Simulation summary

1. SiHCl3 on an initially clean TiO2(101) surface, anatase polymorph, undissociated, 0.86 molecules/nm²: ωB97M-V//r2SCAN+rVV10 (remark: not checked against measurements; at best metastable, as a reacted form is lower in r2SCAN+rVV10) binding energy to the surface (negative if bound) -0.78 eV
2. single adatom of W on Ru(0001) with one quarter of its top-layer sites taken by Ta: r2SCAN+rVV10 (remark: the added element's arrangement is assumed) closest Ru separation at the diffusion saddle point (lowest-barrier hop) 2.21 angstrom, adatom height at the transition state of the easiest hop, relative to the clean surface's outermost atom 1.73 angstrom, q_Bader(TS), lowest-barrier hop 0.17 e, size of the adatom's Hirshfeld spin moment at the activated state of the easiest hop 0.00 μB
3. amorphous indium gallium oxide with an atomic In:Ga ratio of 3:1, O atom (neighbours Ga at 1.84 Å (which has 3 O), Ga at 1.91 Å (4 O), In at 2.27 Å (6 O); 2.16 Å from the defect) at an O vacancy (charge +1; the missing O was bonded to 1 In and 2 Ga; nearest metals Ga at 1.7 Å, Ga at 2.2 Å, In at 2.2 Å, In at 3.2 Å and Ga at 3.2 Å): HSE06 on r2SCAN geometries (remark: not checked against measurements; a learned potential made the glass; this form is never the stable one in HSE06) A_iso(¹⁷O) -53.4 MHz, principal value of A(¹⁷O) with the smallest magnitude -40.5 MHz, principal ¹⁷O hyperfine coupling constant of intermediate magnitude -41.1 MHz, ¹⁷O hyperfine principal value (largest in magnitude) -78.5 MHz
4. Ta at the coincidence interface of Ru(0001) with Ta-terminated WC-type TaN(0001), 1.01 nm² of interface per solute atom, surface cell ratio 16:13, relative rotation 13.9°, residual TaN strain 2.2% / 2.2%: PBEsol (remark: the same calculation in r2SCAN missed its lab check; an idealized interface, with no sites tried inside the TaN; the conductor would break within itself first) ΔW_sep per solute atom (Rice-Wang), solute on the TaN fracture surface, negative for embrittlement 2.29 eV